Compound	Symmetry	System	Functional	Remark	Substitution energy [eV]
Ni$_3$CuAl$_4$	Im$\bar{3}$m	$\mathrm{Zn_{Al}}$, 1 in 16	GGA-PBEsol	-	0.7
Cu3Zn	I4/mmm	Au substituting for Cu (site 2 of 2), 1 in 24	r²SCAN+rVV10	-	-0.1
L12 Ag$_3$In	-	$\mathrm{Ge_{Ag}}$, 1 in 24	PET-OMat-S (machine-learned potential)	-	0.5
Ag$_2$HgSnSe$_4$	Pmn2$_1$	$\mathrm{Sb_{Ag}}$, 1 in 8	MACE-MPA-0 (machine-learned potential)	-	0.9
Ag$_2$CdSiS$_2$Se$_2$	C2	$\mathrm{Ca_{Ag}}$, 1 in 8	MACE-MPA-0 (machine-learned potential)	-	-2.7
Ga$_4$As$_3$Bi	P$\bar{4}$3m	$\mathrm{Sn_{Bi}}$, 1 in 4	MS0	doubtful	0.4
PtNi$_2$Cu$_5$	Pbam	$\mathrm{Ag_{Pt}}$, 1 in 4	PET-OMat-S (machine-learned potential)	-	0.8
GeAs$_2$Te$_4$	R$\bar{3}$m	$\mathrm{Sc_{Te}}$ (3-fold site), 1 in 16	PET-OMat-S (machine-learned potential)	doubtful: it includes the strain energy of another functional's geometry	-1.2
TiAu2	I4/mmm	Lu substituting for Au, 1 in 18	AM05	doubtful: it includes the strain energy of another functional's geometry	1.6
orthorhombic BeSiN2	Pna21	S substituting for N (site 2 of 2), 1 in 32	GGA-PBEsol	doubtful: the cell isn't fully relaxed	5.2
stannite Cu$_2$ZnGeTe$_4$	-	$\mathrm{Si_{Te}}$, 1 in 16	HSE	doubtful: it includes the strain energy of another functional's geometry	2.5
beta-silver aluminium oxide	-	$\mathrm{Ir_{Ag}}$, 1 in 8	HSE	-	2.6
δ-Al$_3$Ni$_2$	-	$\mathrm{Zn_{Ni}}$, 1 in 12	r²SCAN	-	1.3
A15 triniobium germanide	-	$\mathrm{Y_{Nb}}$, 1 in 24	mBEEF	doubtful: it includes the strain energy of another functional's geometry	1.6
4Ha-tantalum(IV) selenide	-	$\mathrm{Sb_{Ta}}$ (site 1 of 3), 1 in 12	SevenNet-0 (machine-learned potential)	doubtful: it includes the strain energy of another functional's geometry	2.3
VMoMn$_4$	F$\bar{4}$3m	$\mathrm{Ti_{Mn}}$, 1 in 16	GGA-PBEsol	-	0.5
Bi$_4$Ta$_2$O$_{11}$	P$\bar{1}$	$\mathrm{Zn_{Bi}}$ (site 3 of 4), 1 in 8	r²SCAN	-	1.2
rock-salt zirconium(III) nitride	-	$\mathrm{Lu_{Zr}}$, 1 in 27	rev-vdW-DF2	doubtful: it includes the strain energy of another functional's geometry	-0.1
Au$_3$In$_4$Bi$_3$	P3m1	$\mathrm{Cu_{Au}}$ (next to 3 Au and 4 In), 1 in 9	r²SCAN+D3(BJ)-ATM	-	0.4
RuAl2	Fddd	Fe substituting for Ru, 1 in 16	r²SCAN	-	1.9
IrO2	P42/mnm	Zr substituting for Ir, 1 in 8	HSE	-	-7.2
In$_6$AlAs$_4$Sb$_3$	Cm	$\mathrm{Mg_{In}}$ (site 3 of 6), 1 in 18	r²SCAN	-	-0.1
MgLa$_4$Ru	F$\bar{4}$3m	$\mathrm{Mn_{Ru}}$, 1 in 4	BEEF-vdW	doubtful: it includes the strain energy of another functional's geometry	1.6
BaHf$_2$O$_5$	C2/m	$\mathrm{H_{O}}$ (site 5 of 8), 1 in 30	r²SCAN+D3(BJ)-ATM	doubtful: it includes the strain energy of another functional's geometry	5.8
K2NiF4-type dipotassium tetrafluorozincate	-	$\mathrm{Cl_{F}}$ (6-fold site), 1 in 20	SevenNet-l3i5 (machine-learned potential)	-	2.5
Sc$_2$GeS	R$\bar{3}$m	$\mathrm{As_{S}}$, 1 in 7	r²SCAN+rVV10	doubtful: it includes the strain energy of another functional's geometry	1.6
Pt$_2$Se$_3$Te	P2/m	$\mathrm{As_{Te}}$, 1 in 4	MS-PBEl	doubtful: it includes the strain energy of another functional's geometry	0.1
Ti$_5$Ge$_2$Si	Fmmm	$\mathrm{In_{Si}}$, 1 in 4	MACE-MPA-0 (machine-learned potential)	-	1.6
LiZrRhSn	F$\bar{4}$3m	$\mathrm{Co_{Rh}}$, 1 in 8	HSE	doubtful: it includes the strain energy of another functional's geometry	2.2
GeSe2	C2/m	Cl substituting for Se, 1 in 24	PET-OMat-S+D3(BJ) (machine-learned potential)	-	-0.5
TiV$_2$Si$_6$	C222	$\mathrm{Nb_{V}}$, 1 in 8	r²SCAN+rVV10	doubtful: it includes the strain energy of another functional's geometry	-0.1
Zr$_4$Co$_7$Ge$_6$	Im$\bar{3}$m	$\mathrm{Cd_{Zr}}$, 1 in 8	PET-OMat-S (machine-learned potential)	-	2.7